Relaxed structures from a DFT study of a vacancy of As in AlAs (F-43m)

They can include metastable forms and reference structures, such as a clean host or a free molecule. Learned potentials proposed many of the starting structures, and made any amorphous part.

A periodic cell (Al108As107, charge -1), relaxed in HSE06:
215
Lattice="0 0 17.0359 0 17.0361 0 -17.0361 0 0" pbc="T T T"
Al -17.021 0.026 0.026
Al -5.673 0 0.001
Al -2.813 2.844 0.009
Al -14.209 2.852 0.021
Al -17.025 5.69 0.018
Al -11.385 5.68 0.018
Al -14.208 8.507 0.018
Al -2.811 8.517 0.018
Al -17.024 11.345 0.021
Al -11.384 11.353 0.009
Al -14.211 14.17 0.026
Al -8.523 14.196 0.001
As -9.949 1.416 1.416
As -4.243 1.416 1.416
As -7.085 4.252 1.398
As -1.409 4.274 1.443
As -9.94 7.095 1.419
As -4.257 7.102 1.418
As -12.788 9.923 1.443
As -7.111 9.945 1.398
As -9.953 12.78 1.416
As -4.248 12.781 1.416
As -12.798 15.621 1.426
As -7.098 15.616 1.419
As -1.399 15.612 1.426
As -15.64 1.486 1.486
As -12.809 4.273 1.457
As -15.616 7.098 1.457
As -1.387 9.924 1.457
As -15.592 12.71 1.486
Al -2.813 0.009 2.844
Al -11.366 2.84 2.84
Al -5.676 2.831 2.831
Al -8.501 5.674 2.819
Al -5.696 8.523 2.819
Al -8.52 11.365 2.831
Al -2.83 11.357 2.84
Al -11.384 14.188 2.844
Al -5.667 14.203 2.838
Al -8.529 17.03 2.838
Al -14.209 0.021 2.852
Al -14.22 5.686 2.925
Al -2.844 5.683 2.854
Al -17.012 8.511 2.926
Al -11.353 8.514 2.855
Al -17.024 14.176 2.852
Al -17.014 2.968 2.968
Al -14.219 11.228 2.969
As -9.89 4.23 4.23
As -7.098 7.098 4.25
As -4.307 9.967 4.23
As -7.085 1.398 4.252
As -1.409 1.443 4.273
As -12.809 1.457 4.273
As -4.272 4.256 4.256
As -12.733 7.082 4.283
As -1.464 7.115 4.282
As -9.924 9.941 4.256
As -1.387 12.74 4.273
As -12.788 12.754 4.274
As -7.111 12.798 4.252
As -15.616 15.616 4.268
As -9.965 15.623 4.259
As -4.231 15.61 4.259
As -15.707 4.489 4.489
As -15.525 9.707 4.49
Al -11.298 5.644 5.645
Al -2.898 8.552 5.644
Al -17.025 0.017 5.69
Al -11.385 0.018 5.68
Al -8.5 2.819 5.674
Al -14.22 2.925 5.686
Al -2.843 2.855 5.683
Al -5.685 5.68 5.68
Al -8.512 8.517 5.68
Al -17.012 11.271 5.686
Al -11.353 11.342 5.683
Al -5.696 11.378 5.674
Al -14.208 14.179 5.69
Al -8.534 14.209 5.679
Al -2.811 14.179 5.68
Al -5.662 17.024 5.679
Al -0.105 6.09 6.089
Al -14.092 8.105 6.091
As -9.94 1.418 7.095
As -4.256 1.419 7.101
As -15.616 1.457 7.098
As -7.098 4.25 7.098
As -12.732 4.282 7.082
As -1.463 4.283 7.115
As -9.923 7.098 7.098
As -4.273 7.098 7.098
As -12.733 9.914 7.115
As -7.098 9.947 7.098
As -1.464 9.915 7.082
As -15.616 12.74 7.098
As -9.94 12.778 7.102
As -4.257 12.778 7.095
As -12.79 15.616 7.098
As -7.098 15.616 7.098
As -1.406 15.616 7.098
Al -14.09 6.088 8.109
Al -0.105 8.108 8.107
Al -14.208 0.017 8.507
Al -2.811 0.018 8.517
Al -5.696 2.819 8.522
Al -17.012 2.925 8.51
Al -11.352 2.854 8.514
Al -8.512 5.679 8.517
Al -5.685 8.517 8.517
Al -14.22 11.271 8.51
Al -2.844 11.342 8.514
Al -8.5 11.378 8.522
Al -17.025 14.179 8.507
Al -11.385 14.179 8.517
Al -5.662 14.209 8.518
Al -8.534 17.024 8.518
Al -2.898 5.645 8.552
Al -11.298 8.552 8.552
As -15.526 4.488 9.708
As -15.706 9.708 9.708
As -12.788 1.443 9.923
As -7.111 1.398 9.945
As -1.388 1.457 9.924
As -9.924 4.256 9.941
As -12.732 7.115 9.915
As -7.098 7.098 9.947
As -1.463 7.082 9.914
As -4.272 9.941 9.941
As -12.809 12.74 9.924
As -7.085 12.798 9.945
As -1.409 12.754 9.923
As -15.616 15.616 9.929
As -9.965 15.609 9.938
As -4.231 15.623 9.938
As -4.306 4.23 9.967
As -9.889 9.967 9.967
Al -14.218 2.968 11.229
Al -17.014 11.228 11.228
Al -17.024 0.021 11.345
Al -17.012 5.687 11.271
Al -11.352 5.683 11.343
Al -14.22 8.51 11.271
Al -2.843 8.514 11.342
Al -14.209 14.176 11.345
Al -11.384 0.009 11.353
Al -8.52 2.831 11.365
Al -2.83 2.84 11.357
Al -5.696 5.674 11.378
Al -8.5 8.522 11.378
Al -11.366 11.357 11.357
Al -5.676 11.365 11.365
Al -8.529 14.203 11.359
Al -2.813 14.188 11.353
Al -5.667 17.03 11.359
As -15.593 1.486 12.711
As -1.388 4.273 12.74
As -15.616 7.098 12.74
As -12.809 9.924 12.74
As -15.64 12.71 12.71
As -9.953 1.416 12.78
As -4.248 1.416 12.781
As -12.788 4.273 12.754
As -7.111 4.252 12.798
As -9.939 7.102 12.778
As -4.256 7.095 12.778
As -7.085 9.945 12.798
As -1.409 9.923 12.754
As -9.949 12.781 12.781
As -4.243 12.78 12.78
As -12.798 15.612 12.771
As -7.098 15.616 12.778
As -1.399 15.621 12.771
Al -14.211 0.026 14.171
Al -8.523 0 14.196
Al -11.384 2.844 14.188
Al -5.667 2.838 14.203
Al -17.024 2.852 14.176
Al -14.208 5.69 14.179
Al -8.534 5.679 14.209
Al -2.812 5.68 14.179
Al -17.025 8.507 14.179
Al -11.385 8.517 14.179
Al -5.662 8.518 14.209
Al -14.209 11.345 14.176
Al -8.529 11.359 14.203
Al -2.813 11.353 14.188
Al -17.021 14.171 14.171
Al -11.373 14.199 14.199
Al -5.673 14.196 14.196
Al -2.823 17.034 14.199
As -12.798 1.426 15.621
As -7.098 1.419 15.616
As -1.399 1.426 15.611
As -15.616 4.268 15.616
As -9.965 4.259 15.623
As -4.231 4.259 15.609
As -12.79 7.098 15.616
As -7.098 7.098 15.616
As -1.406 7.098 15.616
As -15.616 9.929 15.616
As -9.965 9.938 15.61
As -4.231 9.938 15.623
As -12.798 12.771 15.612
As -7.098 12.778 15.616
As -1.399 12.771 15.621
As -15.616 15.616 15.616
As -9.946 15.616 15.616
As -4.25 15.616 15.616
Al -8.529 2.838 17.03
Al -5.662 5.679 17.024
Al -8.534 8.518 17.024
Al -5.667 11.359 17.03
Al -2.823 14.199 17.034
Al -11.373 17.034 17.034

A periodic cell (Al108As107, charge +1), relaxed in HSE06:
215
Lattice="0 0 17.0359 0 17.0361 0 -17.0361 0 0" pbc="T T T"
Al -11.353 -0.001 0
Al -5.688 0 0
Al -8.517 2.838 0.001
Al -2.839 2.85 0
Al -11.363 5.673 0.001
Al -5.678 5.678 0.001
Al -0.001 5.683 0.001
Al -14.198 8.519 0.001
Al -8.512 8.524 0.002
Al -2.839 8.514 0
Al -0.001 11.348 -0.001
Al -11.358 11.358 0.001
Al -14.186 14.198 0
Al -8.521 14.198 0.001
Al -0.049 16.99 0.044
Al -2.786 14.253 0.053
As -15.652 1.384 1.432
As -9.937 1.42 1.42
As -4.226 1.386 1.406
As -12.793 4.243 1.418
As -7.083 4.244 1.421
As -1.42 4.262 1.42
As -15.616 7.098 1.42
As -9.937 7.098 1.419
As -4.259 7.098 1.42
As -1.419 9.935 1.42
As -12.791 9.952 1.421
As -7.082 9.954 1.418
As -15.648 12.808 1.405
As -9.937 12.777 1.42
As -4.222 12.814 1.432
As -12.774 15.616 1.42
As -7.101 15.617 1.42
Al -14.187 0 2.838
Al -8.522 -0.001 2.839
Al -11.358 2.838 2.838
Al -5.661 2.822 2.846
Al -0.001 2.848 2.839
Al -14.198 5.677 2.838
Al -8.512 5.673 2.838
Al -2.839 5.683 2.839
Al -11.362 8.523 2.838
Al -5.678 8.519 2.838
Al 0 8.514 2.839
Al -2.84 11.348 2.838
Al -14.213 11.373 2.847
Al -8.517 11.358 2.838
Al -11.353 14.197 2.839
Al -5.688 14.197 2.839
Al -0.035 14.23 2.804
Al -2.794 16.989 2.789
As -1.407 1.384 4.223
As -1.434 12.808 4.228
As -15.648 15.63 4.227
As -4.224 15.603 4.224
As -12.779 1.42 4.259
As -7.095 1.415 4.254
As -15.616 4.257 4.259
As -9.937 4.257 4.256
As -4.254 4.255 4.254
As -12.779 7.098 4.256
As -7.096 7.098 4.256
As -1.42 7.098 4.259
As -15.621 9.94 4.255
As -9.938 9.939 4.256
As -4.259 9.939 4.259
As -12.78 12.782 4.255
As -7.097 12.777 4.259
As -9.937 15.616 4.259
Al -11.358 -0.001 5.678
Al -5.66 0.007 5.66
Al -0.001 0 5.688
Al -14.196 2.84 5.679
Al -8.517 2.839 5.678
Al -2.846 2.82 5.66
Al -11.357 5.679 5.678
Al -5.678 5.678 5.678
Al -0.001 5.677 5.678
Al -14.197 8.518 5.678
Al -8.518 8.517 5.678
Al -2.838 8.519 5.678
Al -17.028 11.373 5.663
Al -11.358 11.358 5.678
Al -5.68 11.356 5.68
Al -14.213 14.189 5.662
Al -8.517 14.198 5.678
Al -2.839 14.198 5.689
As -15.616 1.42 7.096
As -9.937 1.417 7.096
As -4.254 1.415 7.095
As -1.421 4.243 7.082
As -12.777 4.259 7.098
As -7.097 4.258 7.097
As -15.619 7.098 7.096
As -9.938 7.098 7.097
As -4.256 7.098 7.096
As -12.778 9.939 7.097
As -7.098 9.938 7.098
As -1.419 9.952 7.084
As -15.621 12.782 7.096
As -9.938 12.78 7.097
As -4.259 12.777 7.097
As -12.792 15.615 7.084
As -7.082 15.618 7.083
As -1.419 15.616 7.101
Al -14.198 -0.001 8.517
Al -8.512 -0.001 8.512
Al -2.839 -0.001 8.522
Al -11.357 2.838 8.519
Al -5.678 2.839 8.517
Al -0.001 2.838 8.517
Al -14.198 5.679 8.519
Al -8.518 5.679 8.518
Al -2.838 5.673 8.512
Al -11.357 8.518 8.518
Al -5.677 8.518 8.519
Al -0.001 8.523 8.513
Al -14.197 11.358 8.517
Al -8.518 11.358 8.519
Al -2.838 11.358 8.517
Al -11.362 14.198 8.513
Al -5.678 14.198 8.517
Al 0 14.197 8.522
As -12.779 1.417 9.938
As -7.096 1.417 9.937
As -1.42 1.42 9.938
As -15.619 4.257 9.938
As -9.938 4.258 9.938
As -4.256 4.257 9.937
As -12.778 7.098 9.938
As -7.097 7.098 9.938
As -1.42 7.098 9.938
As -15.619 9.939 9.938
As -9.937 9.939 9.938
As -4.256 9.94 9.938
As -12.779 12.78 9.938
As -7.096 12.78 9.938
As -1.42 12.777 9.938
As -15.616 15.616 9.938
As -9.937 15.616 9.938
As -4.259 15.616 9.938
Al -11.363 -0.001 11.363
Al -5.678 -0.001 11.358
Al -0.001 -0.001 11.354
Al -14.197 2.839 11.358
Al -8.519 2.838 11.357
Al -2.838 2.838 11.358
Al -11.357 5.679 11.357
Al -5.677 5.679 11.357
Al -0.001 5.673 11.363
Al -14.197 8.517 11.357
Al -8.518 8.518 11.357
Al -2.838 8.524 11.363
Al -11.356 11.358 11.357
Al -5.678 11.358 11.359
Al -0.001 11.358 11.359
Al -14.198 14.198 11.359
Al -8.512 14.198 11.363
Al -2.839 14.198 11.354
As -15.621 1.415 12.78
As -9.938 1.417 12.779
As -4.259 1.42 12.778
As -1.419 4.244 12.792
As -12.778 4.258 12.778
As -7.098 4.259 12.777
As -15.619 7.098 12.779
As -9.938 7.098 12.778
As -4.256 7.099 12.779
As -12.777 9.938 12.777
As -7.097 9.939 12.778
As -1.421 9.954 12.793
As -15.616 12.777 12.779
As -9.937 12.78 12.779
As -4.254 12.782 12.781
As -12.793 15.618 12.793
As -7.082 15.615 12.793
As -1.42 15.617 12.775
Al -14.215 0.007 14.215
Al -8.517 -0.001 14.197
Al -2.84 0 14.187
Al -17.029 2.822 14.214
Al -11.358 2.839 14.197
Al -5.68 2.841 14.195
Al -14.197 5.678 14.197
Al -8.518 5.679 14.198
Al -2.838 5.678 14.197
Al -11.357 8.518 14.198
Al -5.678 8.52 14.197
Al -0.001 8.519 14.197
Al -14.196 11.356 14.195
Al -8.516 11.358 14.198
Al -2.846 11.377 14.216
Al -11.358 14.198 14.197
Al -5.66 14.19 14.216
Al -0.001 14.197 14.188
As -12.78 1.415 15.621
As -7.097 1.42 15.616
As -1.434 1.387 15.649
As -15.621 4.256 15.621
As -9.938 4.257 15.619
As -4.259 4.258 15.616
As -12.779 7.098 15.619
As -7.096 7.099 15.619
As -1.42 7.098 15.616
As -15.616 9.939 15.616
As -9.937 9.94 15.619
As -4.254 9.942 15.621
As -12.779 12.777 15.616
As -7.094 12.782 15.621
As -9.937 15.616 15.616
As -1.407 12.814 15.653
As -15.651 15.603 15.651
As -4.224 15.63 15.652
Al -14.215 2.821 17.029
Al -5.659 11.377 17.03

A periodic cell (Al108As107, charge +3), relaxed in HSE06:
215
Lattice="0 0 17.0359 0 17.0361 0 -17.0361 0 0" pbc="T T T"
As -15.586 1.375 1.389
As -9.938 1.42 1.412
As -4.29 1.464 1.389
As -12.774 4.26 1.418
As -7.103 4.264 1.415
As -1.464 4.29 1.389
As -15.615 7.101 1.418
As -9.938 7.1 1.416
As -4.264 7.104 1.415
As -12.775 9.937 1.416
As -7.1 9.938 1.416
As -1.42 9.938 1.412
As -15.611 12.772 1.415
As -9.937 12.775 1.416
As -4.26 12.774 1.418
As -12.772 15.611 1.415
As -7.101 15.615 1.418
As -1.375 15.586 1.389
Al -16.681 3.194 2.485
Al -3.194 16.681 2.485
Al -14.133 0.01 2.849
Al -5.742 2.829 2.849
Al -11.337 2.851 2.827
Al -14.156 5.719 2.828
Al -8.526 5.685 2.836
Al -2.829 5.742 2.849
Al -17.024 8.539 2.828
Al -11.35 8.526 2.833
Al -5.685 8.526 2.836
Al -14.19 11.35 2.836
Al -8.526 11.35 2.833
Al -2.851 11.337 2.828
Al -0.01 14.133 2.849
Al -11.35 14.19 2.836
Al -5.719 14.156 2.828
Al -8.539 17.024 2.828
As -4.289 4.29 4.214
As -7.113 7.113 4.249
As -12.763 12.763 4.249
As -15.586 15.586 4.214
As -12.739 1.42 4.259
As -7.137 1.42 4.259
As -15.586 4.29 4.304
As -9.938 4.267 4.259
As -12.763 7.113 4.269
As -1.42 7.137 4.259
As -15.609 9.938 4.259
As -9.938 9.938 4.259
As -4.267 9.938 4.259
As -1.42 12.739 4.259
As -7.113 12.763 4.269
As -9.938 15.609 4.259
As -4.29 15.586 4.304
Al -5.742 0.01 5.669
Al -14.133 2.829 5.669
Al -8.539 2.851 5.69
Al -11.35 5.685 5.682
Al -5.719 5.719 5.69
Al -0.01 5.742 5.669
Al -14.19 8.526 5.682
Al -8.525 8.526 5.685
Al -2.851 8.539 5.69
Al -17.024 11.337 5.69
Al -11.35 11.35 5.685
Al -5.685 11.35 5.682
Al -2.829 14.133 5.669
Al -14.156 14.156 5.69
Al -8.526 14.19 5.682
Al -11.337 17.024 5.69
Al -3.194 3.194 6.033
Al -16.681 16.681 6.033
As -9.938 1.42 7.106
As -4.29 1.375 7.129
As -15.586 1.464 7.129
As -12.772 4.264 7.103
As -7.101 4.26 7.1
As -1.375 4.29 7.129
As -15.611 7.104 7.103
As -9.937 7.1 7.102
As -4.26 7.101 7.1
As -12.775 9.938 7.102
As -7.1 9.937 7.102
As -1.42 9.938 7.106
As -15.615 12.774 7.1
As -9.938 12.775 7.102
As -4.264 12.772 7.103
As -12.774 15.615 7.1
As -7.104 15.611 7.103
As -1.464 15.586 7.129
Al -11.35 2.843 8.525
Al -14.193 5.683 8.522
Al -8.523 5.687 8.527
Al -17.032 8.526 8.525
Al -11.356 8.52 8.523
Al -5.687 8.523 8.527
Al -2.843 11.35 8.525
Al -14.188 11.353 8.527
Al -8.519 11.356 8.523
Al -11.353 14.188 8.527
Al -5.683 14.193 8.522
Al -8.526 17.032 8.525
Al -2.829 0.01 8.581
Al -0.01 2.829 8.581
Al -5.719 2.851 8.559
Al -2.851 5.719 8.559
Al -17.024 14.156 8.559
Al -14.156 17.025 8.559
As -15.611 4.264 9.943
As -9.937 4.263 9.94
As -4.26 4.26 9.94
As -12.777 7.098 9.938
As -7.1 7.101 9.94
As -15.613 9.938 9.94
As -9.938 9.938 9.939
As -4.263 9.937 9.94
As -12.775 12.775 9.94
As -7.098 12.777 9.938
As -15.615 15.615 9.94
As -9.938 15.613 9.94
As -4.264 15.611 9.943
As -12.763 1.429 9.952
As -7.113 1.41 9.952
As -1.42 1.42 9.976
As -1.41 7.113 9.952
As -1.429 12.763 9.952
Al -14.19 2.843 11.365
Al -8.526 2.846 11.365
Al -2.851 2.851 11.378
Al -17.032 5.685 11.365
Al -11.356 5.684 11.359
Al -5.687 5.687 11.362
Al -14.191 8.52 11.359
Al -8.521 8.521 11.36
Al -2.846 8.526 11.365
Al -17.029 11.35 11.365
Al -11.354 11.354 11.36
Al -5.684 11.356 11.359
Al -14.188 14.188 11.362
Al -8.519 14.191 11.359
Al -2.843 14.19 11.365
Al -17.024 17.024 11.378
Al -11.35 17.029 11.365
Al -5.685 17.032 11.365
As -15.609 1.42 12.777
As -9.938 1.42 12.777
As -4.267 1.42 12.777
As -12.775 4.263 12.777
As -7.1 4.263 12.776
As -1.42 4.267 12.777
As -15.613 7.1 12.777
As -9.938 7.1 12.777
As -4.262 7.1 12.776
As -12.775 9.938 12.777
As -7.1 9.938 12.777
As -1.42 9.938 12.777
As -15.613 12.775 12.776
As -9.938 12.776 12.777
As -4.263 12.775 12.777
As -12.775 15.613 12.776
As -7.1 15.613 12.777
As -1.42 15.609 12.777
Al -11.35 2.846 14.189
Al -5.685 2.843 14.189
Al -17.024 2.851 14.176
Al -14.188 5.687 14.192
Al -8.519 5.684 14.195
Al -2.843 5.685 14.189
Al -17.029 8.526 14.189
Al -11.354 8.521 14.194
Al -5.684 8.52 14.195
Al -2.846 11.35 14.189
Al -14.191 11.356 14.195
Al -8.521 11.355 14.194
Al -17.032 14.19 14.189
Al -11.356 14.191 14.195
Al -5.687 14.188 14.192
Al -14.19 17.032 14.189
Al -8.526 17.029 14.189
Al -2.851 17.024 14.176
As -12.763 1.41 15.602
As -7.113 1.429 15.602
As -1.42 1.42 15.578
As -15.615 4.26 15.614
As -9.938 4.263 15.614
As -4.264 4.264 15.611
As -12.775 7.101 15.614
As -7.098 7.098 15.616
As -1.429 7.113 15.602
As -15.613 9.937 15.614
As -9.938 9.938 15.615
As -4.262 9.938 15.614
As -12.777 12.777 15.616
As -7.1 12.775 15.614
As -1.41 12.763 15.602
As -15.611 15.611 15.611
As -9.937 15.613 15.614
As -4.26 15.615 15.614
Al -0.01 0.01 16.972
Al -8.526 2.843 17.029
Al -2.829 2.829 16.972
Al -14.156 2.851 16.995
Al -17.024 5.719 16.995
Al -11.353 5.687 17.027
Al -5.683 5.683 17.032
Al -14.188 8.523 17.027
Al -8.519 8.52 17.031
Al -2.843 8.526 17.029
Al -17.032 11.35 17.029
Al -11.356 11.356 17.031
Al -5.687 11.353 17.027
Al -14.193 14.193 17.032
Al -8.523 14.188 17.027
Al -2.851 14.156 16.995
Al -11.35 17.032 17.029
Al -5.719 17.025 16.995

A periodic cell (Al108As107, charge +2, net moment 1 μB), relaxed in HSE06:
215
Lattice="0 0 17.0359 0 17.0361 0 -17.0361 0 0" pbc="T T T"
As -15.606 1.385 1.409
As -9.938 1.42 1.415
As -4.268 1.453 1.41
As -12.775 4.258 1.419
As -7.102 4.263 1.415
As -1.454 4.269 1.409
As -15.617 7.1 1.42
As -9.938 7.099 1.418
As -4.263 7.103 1.415
As -12.776 9.937 1.418
As -7.099 9.938 1.418
As -1.42 9.938 1.415
As -15.612 12.773 1.415
As -9.937 12.776 1.418
As -4.258 12.776 1.42
As -12.773 15.612 1.415
As -7.1 15.617 1.42
As -1.386 15.607 1.41
Al -16.865 3.01 2.668
Al -3.004 16.871 2.675
Al -14.156 0.003 2.843
Al -11.345 2.845 2.832
Al -5.719 2.836 2.842
Al -14.18 5.696 2.826
Al -8.522 5.683 2.837
Al -2.836 5.719 2.843
Al -17.03 8.531 2.832
Al -11.355 8.52 2.835
Al -5.682 8.522 2.837
Al -2.845 11.345 2.832
Al -14.193 11.353 2.837
Al -8.52 11.355 2.835
Al -11.353 14.193 2.837
Al -5.695 14.181 2.826
Al -0.003 14.156 2.842
Al -8.53 17.03 2.832
As -4.268 4.268 4.225
As -15.608 15.607 4.225
As -12.756 1.42 4.258
As -7.119 1.42 4.258
As -15.606 4.27 4.292
As -9.938 4.263 4.258
As -12.775 7.101 4.263
As -7.1 7.1 4.254
As -1.42 7.12 4.258
As -15.612 9.938 4.258
As -9.937 9.938 4.258
As -4.263 9.938 4.258
As -12.775 12.776 4.254
As -7.1 12.775 4.263
As -1.42 12.756 4.258
As -9.938 15.613 4.258
As -4.269 15.606 4.292
Al -5.719 0.004 5.674
Al -14.156 2.835 5.674
Al -8.53 2.845 5.684
Al -11.353 5.682 5.679
Al -5.694 5.694 5.69
Al -0.004 5.719 5.674
Al -14.193 8.522 5.679
Al -8.52 8.52 5.681
Al -2.845 8.531 5.684
Al -17.03 11.345 5.684
Al -11.355 11.355 5.681
Al -5.682 11.353 5.679
Al -14.181 14.181 5.69
Al -8.522 14.193 5.679
Al -2.836 14.156 5.675
Al -11.345 17.03 5.684
Al -3.003 3.002 5.842
Al -16.874 16.873 5.841
As -9.938 1.42 7.101
As -4.269 1.386 7.108
As -15.608 1.453 7.106
As -12.773 4.263 7.101
As -7.1 4.258 7.097
As -1.386 4.268 7.107
As -15.612 7.103 7.101
As -9.937 7.099 7.098
As -4.258 7.1 7.097
As -12.776 9.938 7.099
As -7.099 9.937 7.099
As -1.42 9.938 7.101
As -15.617 12.775 7.097
As -9.938 12.776 7.099
As -4.263 12.773 7.102
As -12.775 15.617 7.097
As -7.103 15.612 7.102
As -1.453 15.607 7.107
Al -8.522 -0.001 8.521
Al -11.353 2.84 8.521
Al -5.695 2.852 8.533
Al -14.194 5.682 8.52
Al -8.521 5.683 8.522
Al -2.852 5.694 8.533
Al -11.356 8.519 8.52
Al -5.683 8.521 8.522
Al 0.001 8.522 8.521
Al -14.192 11.355 8.522
Al -8.519 11.356 8.52
Al -2.84 11.353 8.521
Al -17.024 14.181 8.533
Al -11.355 14.192 8.522
Al -5.682 14.193 8.52
Al -14.181 17.024 8.533
Al -2.836 0.003 8.558
Al -0.003 2.836 8.557
As -12.776 1.424 9.938
As -7.1 1.415 9.939
As -15.612 4.263 9.941
As -9.937 4.26 9.938
As -4.258 4.258 9.938
As -12.776 7.099 9.937
As -7.099 7.099 9.937
As -1.415 7.1 9.938
As -15.615 9.938 9.937
As -9.938 9.938 9.937
As -4.26 9.937 9.938
As -12.776 12.776 9.937
As -7.099 12.777 9.937
As -1.424 12.775 9.939
As -15.617 15.617 9.938
As -9.938 15.615 9.938
As -4.263 15.612 9.941
As -1.42 1.42 9.958
Al -5.683 -0.001 11.361
Al -14.193 2.841 11.361
Al -8.52 2.842 11.358
Al -2.845 2.845 11.369
Al -11.356 5.681 11.358
Al -5.683 5.683 11.359
Al 0.001 5.683 11.361
Al -14.194 8.519 11.358
Al -8.519 8.52 11.358
Al -2.842 8.52 11.358
Al -17.033 11.355 11.358
Al -11.356 11.356 11.358
Al -5.681 11.356 11.358
Al -14.192 14.192 11.359
Al -8.519 14.194 11.358
Al -2.84 14.193 11.361
Al -17.03 17.03 11.369
Al -11.355 17.033 11.358
As -15.612 1.42 12.776
As -9.938 1.42 12.776
As -4.263 1.42 12.776
As -12.776 4.26 12.776
As -7.099 4.26 12.776
As -1.42 4.263 12.776
As -15.615 7.099 12.776
As -9.938 7.099 12.776
As -4.26 7.099 12.776
As -12.776 9.938 12.776
As -7.099 9.938 12.776
As -1.42 9.938 12.776
As -15.615 12.776 12.776
As -9.938 12.776 12.776
As -4.26 12.776 12.777
As -12.776 15.615 12.776
As -7.099 15.615 12.777
As -1.42 15.612 12.776
Al -14.193 -0.001 14.191
Al -17.03 2.846 14.183
Al -11.355 2.842 14.194
Al -5.682 2.84 14.191
Al -14.192 5.683 14.193
Al -8.519 5.681 14.195
Al -2.84 5.682 14.191
Al -17.033 8.52 14.194
Al -11.356 8.52 14.194
Al -5.681 8.519 14.195
Al -14.194 11.356 14.194
Al -8.519 11.356 14.194
Al -2.842 11.355 14.194
Al -11.356 14.194 14.194
Al -5.683 14.192 14.193
Al 0.001 14.193 14.191
Al -8.52 17.033 14.194
Al -2.845 17.03 14.183
As -12.775 1.415 15.613
As -7.1 1.424 15.614
As -1.42 1.42 15.594
As -15.617 4.258 15.614
As -9.938 4.26 15.615
As -4.263 4.263 15.611
As -12.776 7.099 15.615
As -7.099 7.099 15.615
As -1.424 7.1 15.613
As -15.615 9.937 15.615
As -9.938 9.938 15.615
As -4.26 9.938 15.615
As -12.776 12.777 15.615
As -7.099 12.776 15.615
As -1.415 12.775 15.614
As -15.612 15.612 15.611
As -9.937 15.615 15.615
As -4.258 15.617 15.614
Al -11.353 -0.001 17.031
Al -0.004 0.004 16.994
Al -8.522 2.84 17.031
Al -2.836 2.835 16.994
Al -14.18 2.852 17.018
Al -17.023 5.695 17.019
Al -11.354 5.683 17.03
Al -5.682 5.682 17.032
Al -14.192 8.521 17.03
Al -8.519 8.519 17.033
Al -2.84 8.523 17.031
Al -11.356 11.356 17.033
Al -5.683 11.355 17.03
Al 0.001 11.353 17.031
Al -14.193 14.193 17.032
Al -8.521 14.192 17.03
Al -2.852 14.181 17.019
Al -5.694 17.024 17.019
